BaCu2SbAs in No. 129 by r2SCAN meta-GGA (remark: metallic, and in good metals electrons carry most of the heat) → ratio of bulk to shear moduli (K/G) 2.16, longitudinal speed of sound 3.94 km s⁻¹, shear wave velocity 2.11 km s⁻¹, average speed of sound 2.35 km s⁻¹, Debye temperature TD 250 K, minimum lattice thermal conductivity κ_min 0.58 W/mK
Li3YSe3 in No. 148 by r2SCAN meta-GGA → ratio of bulk to shear moduli (K/G) 1.53, longitudinal speed of sound 4.54 km s⁻¹, shear wave velocity 2.68 km s⁻¹, average speed of sound 2.97 km s⁻¹, Debye temperature TD 315 K, minimum lattice thermal conductivity κ_min 0.70 W/mK
BaTb2NiO5 in No. 71 by r2SCAN+U → ratio of bulk to shear moduli (K/G) 1.93, longitudinal speed of sound 5.57 km s⁻¹, shear wave velocity 3.09 km s⁻¹, average speed of sound 3.44 km s⁻¹, Debye temperature TD 427 K, minimum lattice thermal conductivity κ_min 1.1 W/mK
Mg2FeSbO6 in No. 146 by r2SCAN+U → ratio of bulk to shear moduli (K/G) 1.85, longitudinal speed of sound 7.80 km s⁻¹, shear wave velocity 4.37 km s⁻¹, average speed of sound 4.86 km s⁻¹, Debye temperature TD 660 K, minimum lattice thermal conductivity κ_min 1.9 W/mK